Calculated properties

1. Ti2VCo (Fm-3m, No. 225): r²SCAN density 5.95 g/cm³, energy above competing phases 48 meV/atom, cohesive energy 4.85 eV/atom, states at Fermi level 0.79 per eV per atom